Simulation summary

## tin on the indium site with added fluorine near the interface of a-HfO2 on a-In2O3, d_int = 6.6 Å (in a-In2O3, from interface #1)
r²SCAN results
remark: one site in one model; the passivant doesn't stay bonded at the defect; includes a wider rearrangement of the stack; not checked against measurements
energy gain on capture of a free F atom (positive if bound) without change of the charge state +1: 1.91 eV
F binding energy with EF at the valence band edge of a-In2O3 (free-atom reference, positive = bound): 3.50 eV
energy released on binding a free F atom, with the Fermi level at mid-gap of amorphous In2O3: 2.94 eV

## amorphous Ga-Zn oxide (Ga:Zn = 1:2), O atom (bonded to 1 Ga and 2 Zn; 3.11 Å from the defect) at an O vacancy (charge 0; the missing O was bonded to 1 Ga and 2 Zn; nearest metals Zn at 1.6 Å, Zn at 1.6 Å, Ga at 1.6 Å, Zn at 3.3 Å and Zn at 3.4 Å)
LAK on r²SCAN geometries results
remark: such values missed their lab check; a learned potential made the glass; the sign means little, as η is near 1
¹⁷O quadrupole coupling constant (C_Q): -3.50 MHz